first intermediate in the aqueous cleavage of the Si-N bond of Si(OH)2F-NHSiH3 (a cluster model of silicon nitride) by F⁻, 3 further explicit waters, etchant at 1 mol/L, associative path; at this point: adduct | B3LYP-D4/C-PCM | d(Si–N) for the bond to the leaving group 1.729 angstrom
amorphous In-Ga-Zn oxide (In:Ga:Zn = 2:2:1), O atom (bonded to 1 In and 2 Ga at 1.81 to 2.09 Å), defect-free, quenched sample 2 | HSE06 on r2SCAN geometries (remark: such values missed their lab check; a learned potential made the glass) | C_Q(¹⁷O) 5.34 MHz
dried amorphous SiO2, with strained, exposed Si and 1.4 free OH per nm², C atom (in C4H10Ga; bonded to 2 H, C and Ga; one of 2 alike) of reacted GaEt3 (split into C4H10Ga (on O) and C2H5 (on Si)), coverage 0.69 per nm² | HSE06 ΔSCF on r2SCAN+rVV10 geometries (remark: its lab check passed, but had no case like this; one small patch, and a learned potential made the glass; the surface is metastable, as it has a lower form; other products may be lower) | carbon 1s ionisation energy referred to the adsorbate-free surface's vacuum level after calibration against a single measured line 289.59 eV
pseudomorphic W on bare WC(0001), ending in W | r2SCAN+rVV10 | minimum principal in-plane strain of the film relative to its bulk bcc (110) plane (tension positive) -8.0 % | upper principal value of the misfit strain tensor, reference own bcc (110) (tension positive) 12.6 % | in-plane misfit strain with respect to fcc (111) of the same atomic volume (positive in tension) 3.2 %
AlN(10-10), with one NH2 on each top Al and one H on each top N, after adsorbing 1.1 HF per nm², reaction HF(g) → HF(surface, split or whole), surface unit cell of 0.93 nm² | rev-vdW-DF2//r2SCAN+rVV10 (remark: not checked against measurements) | mean reaction energy between zero coverage and this coverage -1.74 eV
otherwise bare Si(001)-2×1 surface with a full top layer of Sb atoms, reaction In (adatom) + Sb (top layer) → In (top layer) + Sb (adatom) (an adatom's exchange into the top layer), surface cell area 2.36 nm² | transition-state theory on RPBE//r2SCAN+rVV10 (remark: not checked against measurements; its electronic state is in doubt) | common logarithm of the reaction rate constant over the barrier (s⁻¹) at T = 400 °C 1.9 | common logarithm of the reaction rate constant over the barrier (s⁻¹) at T = 600 °C 4.2 | common logarithm of the reaction rate constant over the barrier (s⁻¹) at T = 800 °C 5.6 | common logarithm of the reaction rate constant over the barrier (s⁻¹) at T = 1000 °C 6.6
Al (space group Fm-3m), under a constant hydrostatic pressure of 4 GPa, in tension along [111], other stresses relaxed, stress and strain counted from the hydrostatic state | DFT-r2SCAN | lowest phonon frequency at 12.5% tensile strain (small-supercell wavevectors, translational modes excluded, negative if imaginary) 2.48 THz | lowest phonon frequency at 15% tensile strain (small-supercell wavevectors, translational modes excluded, negative if imaginary) 1.62 THz
gaseous SnH2(NH2), name: amidodihydridotin | ωB97M-V//ωB97X-D3(BJ) (remark: not checked against measurements) | ionisation energy (vertical) 7.79 eV | ionization energy (adiabatic) 6.91 eV | vertical electron affinity 1.09 eV | adiabatic electron affinity EA_ad 1.77 eV | E(neutral) − E(anion) at the anion's equilibrium geometry 2.41 eV
V_O defect in amorphous In-Ga-Zn oxide, In/Ga/Zn = 10/1/1, 177-atom supercell, sample 6 | DFT-r2SCAN (remark: a learned potential made the glass; not checked against measurements) | site-averaged energy over all O sites above the lowest-energy form found, q = +2, locally relaxed 1.42 eV | std. dev. of the energy over all O sites, charge +2, locally relaxed structures 0.65 eV
3C-SiC (space group F-43m), Mo on Si's site, in its lowest form at each charge | DFT-HSE06 (remark: not checked against measurements) | change in charged-state formation energy at EF = VBM, q = +1, hydrostatic ΔV/V = -1.5% 130 meV | change in charged-state formation energy at EF = VBM, q = +1, hydrostatic ΔV/V = +1.5% -125 meV | ΔEf at -2% biaxial strain in the (001) plane, lowest-energy defect orientation, q = +1, EF = E_VBM 222 meV | ΔEf at +2% biaxial strain in the (001) plane, lowest-energy defect orientation, q = +1, EF = E_VBM -138 meV | change in defect formation energy at -1% strain under uniaxial stress along [110] for charge state +1, most favorable orientation, Fermi level at the VBM 106 meV | change in defect formation energy at +1% strain under uniaxial stress along [110] for charge state +1, most favorable orientation, Fermi level at the VBM -34 meV
gas-phase reaction Mo(NMe2)4 + H2O → Mo(NMe2)3(OH) + HNMe2 | ωB97M-V//PBE0-D3(BJ) (remark: not checked against measurements) | heat of reaction at 298 K (ΔH, negative if exothermic) -7.4 kJ/mol | Gibbs energy change on reaction at 298 K and 1 bar -20 kJ/mol | Gibbs energy change on reaction at 500 K and 1 bar -29 kJ/mol | Gibbs energy change on reaction at 700 K and 1 bar -39 kJ/mol
adlayer of PtCp on Si-terminated PtSi(011) (axes b < a < c), 1.58 nm² surface supercell | rev-vdW-DF2 (remark: not checked against measurements) | average formation energy per adsorbed species at 0.6 per square nanometre, referred to solid platinum and the gases CH4 and H2 5.09 eV | average formation energy per adsorbed species at 1.9 per square nanometre, referred to solid platinum and the gases CH4 and H2 5.02 eV | average formation energy per adsorbed species at 2.5 per square nanometre, referred to solid platinum and the gases CH4 and H2 5.09 eV | average formation energy per adsorbed species at 3.2 per square nanometre, referred to solid platinum and the gases CH4 and H2 5.13 eV | average formation energy per adsorbed species at 5.1 per square nanometre, referred to solid platinum and the gases CH4 and H2 5.64 eV
the gas-phase dissociative ionization e⁻ + TeH(NMe2) → Te(NMe2)⁺ + H + 2 e⁻ | r2SCAN-D4//ωB97X-D3(BJ) (remark: not checked against measurements) | 0 K thermochemical threshold energy 9.86 eV
(110) surface of molybdenum with a 2×1 superstructure of oxygen in threefold hollows at half-monolayer coverage, C atom (bonded to 2 H, C and I) of intact adsorbed EtI, at a coverage of 0.89/nm² | PBEsol ΔSCF on r2SCAN+rVV10 geometries (remark: its lab check passed, but had no case like this) | Fermi-referenced C 1s XPS binding energy calibrated to a single measured peak 284.65 eV
Si(110) slab with H atoms on the remaining surface sites, band of the Si-H stretch of SiH bonded to Ge and two Si (one mode per cell) at the reacting site after the step Cl* + H* → HCl(g) (at two bonded surface atoms (Ge-Cl and Ge-H)), 1.3 nm² supercell | DFT-PBEsol (remark: not checked against measurements; the product may have lower forms; rough, from few k-points) | IR intensity per cell summed over both in-plane directions 77 km/mol
W–O bond cleavage in WO2(OH)-OWO2OH (a cluster model of WO3) by HF in aqueous solution, 3 additional explicit water molecules, 1 M etchant, pathway in which the metal first binds the incoming group | PBE0-D3(BJ)/SMD//B3LYP-D4 (remark: this method missed its lab check; in ωB97M-V/SMD it lies below a neighboring minimum, so is no barrier from that side; includes the metal's uptake of water; the metal may hold too few waters; forms with a further bridge, which can be much lower, were left out) | ΔG_TS1 relative to the sum of the isolated reactants (W–F bond making, T = 25 °C) -6.6 kJ/mol
monoclinic P21/c phase of HfO2 with 1.56% uncompensated vacancies on the O sublattice, σ = 0, Hf32O63 supercell | DFT-PBEsol (remark: not checked against measurements) | shortest pseudocubic lattice parameter 5.094 angstrom | middle pseudocubic lattice parameter 5.178 angstrom | largest pseudocubic lattice parameter 5.262 angstrom
zinc blende gallium monophosphide (space group F-43m), Cu_i center, net charge +1 per defect, number density 1 x 10^20/cm^3, scattering by free charge carriers excluded | r2SCAN + T-matrix and Boltzmann transport (remark: this method missed its lab check on dopants that give free carriers; the defect's scattering is probably a little low; may not be converged in the phonon mesh) | drop in κ_lat at room temperature 66 % | additional thermal resistivity at room temperature 18 m K/kW
Zr4Al3 (space group P6/mmm), Al_Zr center, Zr sublattice, 2d sites | r2SCAN + dilute-defect thermodynamics (remark: not checked against measurements) | effective E_f of the defect in stoichiometric material at low T 1.56 eV
cleavage of the Al–N(CH3)2 bond in Al(N(CH3)2)(acac)* to form Al(acac)* and N(CH3)2* on Al/Ni-terminated NiAl(110), acac: acetylacetonate | harmonic transition-state theory on r2SCAN+rVV10//rev-vdW-DF2 (remark: the same calculation in rev-vdW-DF2 missed its lab check on barriers) | base-10 logarithm of the forward reaction rate constant in s⁻¹ at 200 °C 0.5 | base-10 logarithm of the forward reaction rate constant in s⁻¹ at 300 °C 2.8 | base-10 logarithm of the forward reaction rate constant in s⁻¹ at 400 °C 4.4 | log10 of the reverse rate constant in s⁻¹ at 300 °C, per site at unit coverages 11.2
Ge-doped m-Hf0.5Zr0.5O2 (P21/c), 6.25 cat% Ge, 0% biaxial strain relative to the polar phase's (111) plane, lowest-energy orientation for this phase, one Hf15Zr15Ge2O64 SQS cell | DFT (LDA) (remark: not checked against measurements; the monoclinic phase is strongly distorted) | relative energy with respect to the ferroelectric Pca2_1 film 28.6 meV per formula unit
zinc-blende GaSb (space group F-43m), H on Sb's site | r2SCAN+rVV10 with HSE06 band edges (remark: a charge may not be stable; a further charge may be stable) | maximum stable charge state, q_max 2 e
polar orthorhombic Hf0.5Zr0.5O2 with Ti substituting for 9.38% of the cations, 0 GPa, Zr15Hf14Ti3O64 quasirandom supercell, single configuration, single domain, 1-axis on the long axis, 3-axis on the polarization vector as defined from cubic fluorite | DFT-r2SCAN (remark: not checked against measurements) | second-order elastic constant C44 84 GPa | second-order elastic constant C55 68 GPa | second-order elastic constant C66 114 GPa
GaN in the wurtzite structure, (0001) epitaxial film, -3% biaxial strain, polarization reversal of 48 formula units along the lowest path found without constraints | HSE06 on r2SCAN+rVV10 geometries (remark: not checked against measurements) | ΔEsw (switching barrier) 137.2 meV per formula unit
tetragonal (P42/nmc) Hf0.5Zr0.5O2 with Y on 18.8% of the cation sites and compensating vacancies on 4.69% of the O sites, stress-free, one quasi-random Hf13Zr13Y6O61 cell | r2SCAN+rVV10 (remark: the tetragonal cell is distorted, and is tetragonal only on average; nearer to cubic than to tetragonal) | effective coordination of Y atoms 7.3 | mean bond length around Y 2.322 angstrom | effective coordination of Hf atoms 6.8 | mean bond length around Hf 2.137 angstrom | effective coordination of Zr atoms 6.8 | mean bond length around Zr 2.157 angstrom
the gas-phase reaction Sb(NMe2)3 + NH3 → Sb(NH2)(NMe2)2 + HNMe2 | ωB97M(2)//PBE0-D3(BJ) (remark: not checked against measurements) | heat of reaction at 298 K (ΔH, negative if exothermic) 7.7 kJ/mol
polar orthorhombic (Pca21) HfO2 with Ca on 3.12% of the cation sites and compensating vacancies on 1.56% of the O sites, clamped to the polar phase's (111) plane at 0% biaxial strain, in its own lowest orientation, one quasi-random Hf31CaO63 cell | DFT-r2SCAN (remark: not checked against measurements) | shortest pseudocubic lattice parameter 5.036 angstrom | middle pseudocubic lattice parameter 5.078 angstrom | largest pseudocubic lattice parameter 5.250 angstrom
m-hafnium(IV) oxide, As_Hf center, overall spin moment 0 μB when the defect charge is -3, 1 μB when it is -4 | DFT-HSE06 (remark: one charge is never the lowest (negative U); the same atoms are lower as another defect; a lower electronic state was found; it has rearranged away from the named sites; other motions may carry the capture; one vibration describes it poorly; the host also self-traps holes; from an extrapolated curve; such barriers missed their lab check, and real ones can be far lower) | activation barrier for capture of a hole at charge -4, Marcus model 0.49 eV
amorphous Si28B24N54C8H10 cell representing SiBCN with 8 at.% H, reaction B-N + H2O → B-OH + H-N of one molecule with one B-N bond, at one 1.44 Å bond picked for a low product, with the attacked B bonded to 2 N and 1 C, and the leaving N to 1 H and 2 B at angles of 104° and 114° to the bond | r2SCAN+rVV10 (remark: this method missed its lab check on reaction energies; the glass is a bond-switching model; this glass's gap and easiest reactions may be those of defects) | ΔrG at 25 °C and gas partial pressures of 1 bar each -1.78 eV | ΔrG at 400 °C and gas partial pressures of 1 bar each -1.19 eV | ΔrG at 900 °C and gas partial pressures of 1 bar each -0.44 eV
isolated neutral As–La diatomic system, classical trajectories on the repulsive branch of the lowest potential curve found, at the stated c.m. energy | scalar-relativistic PBE0 (remark: not checked against measurements) | MTCS at 100 eV 5.22 Å² | MTCS at 300 eV 3.21 Å² | MTCS at 1000 eV 1.75 Å² | MTCS at 3000 eV 0.921 Å²
Ir(111)-(2×2)-O (θ = 1/4, fcc sites), Si atom (in H4NSi3; bonded to H and N, and to O and Ir of the surface) of reacted trisilylamine (split into H4NSi3 (on Ir and O) and 5 × H (on Ir)), at a coverage of 0.98/nm² | r2SCAN on r2SCAN+rVV10 geometries (remark: other products may be lower) | Bader effective charge of silicon in the ground state 2.73 e | net Bader charge of the core-ionized silicon atom, core-hole charge included 2.06 e | adsorbate's uptake of Bader electrons in response to core ionisation (overstates the charge transfer) 1.33
a single Al adatom at an A step (with a square microfacet) of Pt(111) | transition-state theory on PBEsol (remark: the same calculation in r2SCAN+rVV10 missed its lab check on barriers) | hop frequency per pathway on the terrace at 25 °C 4.4e+08 s⁻¹ | hop frequency per pathway on the terrace at 100 °C 2.8e+09 s⁻¹ | hop frequency per pathway on the terrace at 250 °C 2.3e+10 s⁻¹ | hop frequency per pathway on the terrace at 400 °C 7.5e+10 s⁻¹